Computed values

## amorphous InGaZnO4, Zn atom (bonded to 4 O; 2.54 Å from the defect) at an O vacancy holding two H (charge 0; as two H on metals; the missing O was bonded to 1 Ga and 3 Zn; nearest metals Zn at 1.7 Å, Zn at 1.9 Å, Zn at 2.5 Å, Ga at 3.1 Å and In at 3.4 Å)
LAK on r2SCAN geometries results
remark: such values missed their lab check; a learned potential made the glass
quadrupole coupling C_Q of ⁶⁷Zn: 25.7 MHz